formula  symmetry  functional  result  experimental value
hexagonal aluminum monoselenide  P63/mmc  Boltzmann equation in r2SCAN+rVV10  proportion of κL due to wave-like phonon tunnelling at room temperature (Boltzmann equation, r2SCAN) 0.16 %; ratio of the largest to the smallest principal lattice thermal conductivity at room temperature in r2SCAN with van der Waals interactions 18.4; lattice thermal conductivity along the least conductive direction at room temperature (BTE, r2SCAN) 1.83 W/(m·K); mean fractional phonon linewidth ⟨Γ/ω⟩ at room temperature from vdW-corrected r²SCAN 0.6 %; r2SCAN BTE lattice thermal conductivity at room temperature, averaged over x, y and z 23.05 W/(m·K)  -
monoclinic RuIr2Te6  C2/m  Boltzmann equation in r2SCAN  proportion of κL due to wave-like phonon tunnelling at room temperature (Boltzmann equation, r2SCAN) 0.60 %; mode-averaged phonon linewidth normalized by frequency at room temperature with the r2SCAN meta-GGA 0.3 %  -
monoclinic hafnium tungstate  C2/c  Boltzmann equation in r2SCAN+rVV10  proportion of κL due to wave-like phonon tunnelling at room temperature (Boltzmann equation, r2SCAN) 14.00 %; max-to-min anisotropy ratio of the phonon thermal conductivity at room temperature from r²SCAN BTE calculations 1.30; lattice thermal conductivity along the least conductive direction at room temperature (BTE, r2SCAN) 2.56 W/(m·K); average frequency-normalised phonon linewidth at room temperature (Boltzmann transport, r2SCAN) 2.16 %; direction-averaged lattice thermal conductivity κL at room temperature from dispersion-corrected r2SCAN 2.96 W/(m·K)  -
α-cristobalite SiO2  P41212  Boltzmann equation in r2SCAN  proportion of κL due to wave-like phonon tunnelling at room temperature (Boltzmann equation, r2SCAN) 17.17 %; max-to-min anisotropy ratio of the phonon thermal conductivity at room temperature from r²SCAN BTE calculations 1.05; lattice thermal conductivity along the least conductive direction at room temperature (BTE, r2SCAN) 4.50 W/(m·K); average frequency-normalised phonon linewidth at room temperature (Boltzmann transport, r2SCAN) 6.42 %; r²SCAN-calculated mean κph at room temperature 4.65 W/(m·K)  thermal conductivity 6.15 W/(m K) (low cristobalite, 298 K)